Computed values

| Crystal | Case | Method | Remark | Result |
|---|---|---|---|---|
| bare TiN(100) | reaction Ru(EtCp)(NC4H4) → Ru(EtCp)* + NC4H4* (Ru(EtCp)(NC4H4) = (ethylcyclopentadienyl)(pyrrolyl)ruthenium) at a full inhibitor layer of butanethiol (bound by BuSH → C4H9S* + ½ H2; 5.6 per nm²), less one molecule per cell,, 1.78 nm² cell, gas at 10 Pa | transition-state theory on optB88-vdW//r2SCAN+rVV10 | not checked against measurements; from a constrained structure, not a true saddle; the final products' energy is unknown; the reference layer relaxed to a lower form; with estimated vibrations | log10 of the net rate per site in s⁻¹, ignoring competing reactions (150 °C) -46.7; log10 of the net rate per site in s⁻¹, ignoring competing reactions (250 °C) -38.0; log10 of the net rate per site in s⁻¹, ignoring competing reactions (350 °C) -32.1 |
| NH<sub>2</sub>-covered SiO<sub>2</sub>(101) in the α-cristobalite phase with an areal density of 4.9 NH<sub>2</sub>/nm² | reaction N-H* + HfCp(NMe2)3 → N-Hf(C5H5)(NMe2)2* + HNMe2 (HfCp(NMe2)3 = (cyclopentadienyl)tris(dimethylamido)hafnium), surface cell area 1.63 nm², p = 10 Pa | transition-state theory on r2SCAN+rVV10 | this method missed its lab check on sticking probabilities; the slab has a lower form; the surface is metastable, as it has a lower form | log10 of the net rate per site in s⁻¹, ignoring competing reactions (150 °C) 0.3; log10 of the net rate per site in s⁻¹, ignoring competing reactions (250 °C) -0.6; log10 of the net rate per site in s⁻¹, ignoring competing reactions (350 °C) -1.2; log10 of the net rate per site in s⁻¹, ignoring competing reactions (450 °C) -1.5 |
| a-HfO<sub>2</sub> slab with 6.7 surface OH per nm² | reaction O-H* + Y(MeCp)3 → O-Y(MeCp)2* + MeCpH (Y(MeCp)3 = tris(methylcyclopentadienyl)yttrium) at a full inhibitor layer of aniline (bound by aniline + OH* → C6H6N* + H2O; 4.2 per nm²), less one molecule per cell,, surface cell area 1.19 nm², p = 10 Pa | transition-state theory on r2SCAN+rVV10 | not checked against measurements; a surface atom is drawn up, over an unknown barrier; an unconfirmed saddle; one patch of a glass that a learned potential made; with estimated vibrations | log10 of the net rate per site in s⁻¹, ignoring competing reactions (150 °C) -20.7; log10 of the net rate per site in s⁻¹, ignoring competing reactions (250 °C) -17.4; log10 of the net rate per site in s⁻¹, ignoring competing reactions (350 °C) -15.1 |
| amorphous Si<sub>3</sub>N<sub>4</sub> with 4.3 NH<sub>2</sub> and 4.3 NH per 100 Å² of surface | reaction N-[C6H12BO2]* + HfCl4 → N-HfCl3* + [C6H12BO2]Cl at a full inhibitor layer of pinacolborane (bound by HBpin + H* → BC6H12O2* + H2; 1.7 per nm²), surface cell area 1.16 nm², p = 10 Pa | transition-state theory on r2SCAN+rVV10 | not checked against measurements; an unconfirmed saddle; its edge-sharing tetrahedra may be unusually reactive; one patch of a glass that a learned potential made; the slab has a lower form; with estimated vibrations | log10 of the net rate per site in s⁻¹, ignoring competing reactions (150 °C) -7.8; log10 of the net rate per site in s⁻¹, ignoring competing reactions (250 °C) -3.8; log10 of the net rate per site in s⁻¹, ignoring competing reactions (350 °C) -2.1 |